Calculated properties

When Al$_3$Ga$_2$InN$_6$ (space group Cm) (under biaxial strain of +1.2% in the (010) plane) is calculated with PET-OMat-S (machine-learned potential), the cell volume per atom is 12.0 A^3/atom.

When RuMo (space group P4/mmm) is calculated with PET-OMAD-S (machine-learned potential) (remark: without LO-TO splitting), the highest-frequency Γ mode without LO–TO splitting is 220 cm^-1.

When C54 TiGe2 (space group Fddd) is calculated with r2SCAN+rVV10, the density of states within about 0.2 eV of the Fermi energy is 0.340 states/eV per atom.

When SnTiSrPbO$_6$ (space group P4/mmm) is calculated with MACE-MPA-0 (machine-learned potential), the cell volume per atom is 13.2 A^3/atom.

We ran HSE06@PBE on orthorhombic tridymite (SiO$_2$) (space group C222$_1$) and found that its computed band-gap energy is 7.33 eV. As measured, SiO2 (α-quartz, P3121) has a band gap of 8.9 eV.

When Ni$_3$Mn$_3$AsP$_2$ (space group P-6) ((0001)-plane biaxial strain: +2.4%, cell clamped out of plane) is calculated with SevenNet-0 (machine-learned potential), the energy difference ΔE with respect to the unstrained lattice is 12.76 meV per atom and the ⟨σ$_∥$⟩ (tension positive) is 6.580 GPa.

We ran DFT-PBEsol on In$_2$ZnO$_4$ (space group Pnma) (3 GPa) and found that its longest O bond length in the first coordination shell is 2.234 Å and its volume strain ε$_V$ is -2.710 %.

We ran PET-OMAD-S (machine-learned potential) on zinc-blende ZnS (space group F-43m) (+1.6% biaxial strain in the (001) plane) and found that its energy difference ΔE with respect to the unstrained lattice is 2.671 meV per atom and its ⟨σ$_∥$⟩ (tension positive) is 1.388 GPa.